KPuSnCl6 in P42nm by r2SCAN+U -> mean Bader basin volume (K) 21.2 Å³, mean Bader basin volume (Pu) 20.9 Å³, mean Bader basin volume (Sn) 23.1 Å³, mean Bader basin volume (Cl) 36.2 Å³
Co4Sm3Ge13 in Pm-3n, No. 223 by r²SCAN -> mean Bader basin volume (Sm) 17.0 Å³, mean Bader basin volume (Co) 12.8 Å³, mean Bader basin volume (Ge) 18.2 Å³
Zn4Sr3 in Immm, No. 71 by r²SCAN -> mean Bader basin volume (Sr) 23.5 Å³, mean Bader basin volume (Zn) 32.7 Å³
GaPd3 in I4/mcm, No. 140 by r²SCAN -> mean Bader basin volume (Pd) 15.8 Å³, mean Bader basin volume (Ga) 11.5 Å³
ZnLa2 in C2/m, No. 12 by r²SCAN -> mean Bader basin volume (La) 31.3 Å³, mean Bader basin volume (Zn) 27.6 Å³
Y6Rh5Pd in Cmmm by r²SCAN -> mean Bader basin volume (Y) 14.7 Å³, mean Bader basin volume (Rh) 25.8 Å³, mean Bader basin volume (Pd) 25.0 Å³
Ag2BaTe2 in Pnma, No. 62 by r2SCAN+rVV10 -> mean Bader basin volume (Ag) 22.2 Å³, mean Bader basin volume (Ba) 28.8 Å³, mean Bader basin volume (Te) 37.6 Å³
Ga6Cu6Zr in Immm, No. 71 by r²SCAN -> mean Bader basin volume (Zr) 15.1 Å³, mean Bader basin volume (Cu) 12.6 Å³, mean Bader basin volume (Ga) 15.0 Å³
YSc4Se5 in Immm by r²SCAN -> mean Bader basin volume (Y) 15.3 Å³, mean Bader basin volume (Sc) 11.8 Å³, mean Bader basin volume (Se) 29.7 Å³
Zr6Ag7F31 in R-3, No. 148 by r²SCAN -> mean Bader basin volume (Ag) 18.4 Å³, mean Bader basin volume (Zr) 9.3 Å³, mean Bader basin volume (F) 11.7 Å³
Sn3Pt4TiLa2 in P-4m2, No. 115 by r²SCAN -> mean Bader basin volume (La) 22.7 Å³, mean Bader basin volume (Ti) 12.0 Å³, mean Bader basin volume (Pt) 26.4 Å³, mean Bader basin volume (Sn) 19.7 Å³
Pt2FeMg in P4/mmm, No. 123 by r²SCAN -> mean Bader basin volume (Mg) 5.3 Å³, mean Bader basin volume (Fe) 9.6 Å³, mean Bader basin volume (Pt) 22.2 Å³
K3IBr2 in P-3m1, No. 164 by r2SCAN+rVV10 -> mean Bader basin volume (K) 22.3 Å³, mean Bader basin volume (I) 59.8 Å³, mean Bader basin volume (Br) 49.0 Å³
Sn3O4 (tritin tetroxide) in P42/mbc, No. 135 by r²SCAN -> mean Bader basin volume (Sn) 19.8 Å³, mean Bader basin volume (O) 14.4 Å³
Ga4PtPd3Ca2 in P-4m2, No. 115 by r²SCAN -> mean Bader basin volume (Ca) 13.8 Å³, mean Bader basin volume (Pd) 22.9 Å³, mean Bader basin volume (Pt) 24.2 Å³, mean Bader basin volume (Ga) 16.4 Å³
Zn8HfSc2 in C2/m, No. 12 by r²SCAN -> mean Bader basin volume (Sc) 11.3 Å³, mean Bader basin volume (Hf) 17.1 Å³, mean Bader basin volume (Zn) 17.2 Å³
Er2SiO4S in Cmce, No. 64 by r²SCAN -> mean Bader basin volume (Er) 13.1 Å³, mean Bader basin volume (Si) 2.7 Å³, mean Bader basin volume (O) 13.7 Å³, mean Bader basin volume (S) 27.1 Å³
Ir8Rh2Ni in C2/m, No. 12 by r²SCAN -> mean Bader basin volume (Ni) 9.7 Å³, mean Bader basin volume (Rh) 12.8 Å³, mean Bader basin volume (Ir) 14.6 Å³
YCa3 in R-3m, No. 166 by r²SCAN -> mean Bader basin volume (Ca) 32.8 Å³, mean Bader basin volume (Y) 60.4 Å³
SrAu4Al8Si in P4mm by r²SCAN -> mean Bader basin volume (Sr) 18.1 Å³, mean Bader basin volume (Au) 37.4 Å³, mean Bader basin volume (Al) 8.3 Å³, mean Bader basin volume (Si) 29.8 Å³
AuCsI2Br2 in P21/c, No. 14 by r2SCAN+rVV10 -> mean Bader basin volume (Cs) 38.1 Å³, mean Bader basin volume (Au) 24.0 Å³, mean Bader basin volume (I) 45.3 Å³, mean Bader basin volume (Br) 36.8 Å³
Pt8La3Sb in R3m, No. 160 by r²SCAN -> mean Bader basin volume (La) 19.6 Å³, mean Bader basin volume (Pt) 20.1 Å³, mean Bader basin volume (Sb) 22.7 Å³
Cr2GaInO6 in R3, No. 146 by r2SCAN+U -> mean Bader basin volume (In) 11.5 Å³, mean Bader basin volume (Ga) 7.4 Å³, mean Bader basin volume (Cr) 7.8 Å³, mean Bader basin volume (O) 11.6 Å³
IrCa2Sr2O6 in C2, No. 5 by r²SCAN -> mean Bader basin volume (Sr) 16.0 Å³, mean Bader basin volume (Ca) 12.0 Å³, mean Bader basin volume (Ir) 11.8 Å³, mean Bader basin volume (O) 14.0 Å³
PtAu2Zn in P4/mmm by r²SCAN -> mean Bader basin volume (Pt) 18.0 Å³, mean Bader basin volume (Au) 17.4 Å³, mean Bader basin volume (Zn) 10.8 Å³
Pa2BiTlO8 in I-4, No. 82 by r²SCAN -> mean Bader basin volume (Tl) 15.4 Å³, mean Bader basin volume (Bi) 16.3 Å³, mean Bader basin volume (Pa) 15.2 Å³, mean Bader basin volume (O) 12.6 Å³
IrNi2Ti in P4/mmm, No. 123 by r²SCAN -> mean Bader basin volume (Ti) 8.6 Å³, mean Bader basin volume (Ni) 11.6 Å³, mean Bader basin volume (Ir) 18.1 Å³
BaBiO3 in C2/m by r²SCAN -> mean Bader basin volume (Ba) 23.8 Å³, mean Bader basin volume (Bi) 16.5 Å³, mean Bader basin volume (O) 14.9 Å³
KMoO6P in Fddd, No. 70 by r²SCAN -> mean Bader basin volume (K) 20.5 Å³, mean Bader basin volume (Mo) 9.1 Å³, mean Bader basin volume (P) 2.8 Å³, mean Bader basin volume (O) 15.7 Å³
EuK2Si4O10F in P21/m, No. 11 by r²SCAN -> mean Bader basin volume (K) 20.6 Å³, mean Bader basin volume (Eu) 15.3 Å³, mean Bader basin volume (Si) 2.8 Å³, mean Bader basin volume (O) 18.3 Å³, mean Bader basin volume (F) 16.5 Å³
Y2ScCu in P4mm by r²SCAN -> mean Bader basin volume (Y) 26.9 Å³, mean Bader basin volume (Sc) 18.3 Å³, mean Bader basin volume (Cu) 27.9 Å³
InRhRu2Sc4 in R-3m, No. 166 by r²SCAN -> mean Bader basin volume (Sc) 10.6 Å³, mean Bader basin volume (Ru) 25.6 Å³, mean Bader basin volume (Rh) 23.7 Å³, mean Bader basin volume (In) 24.1 Å³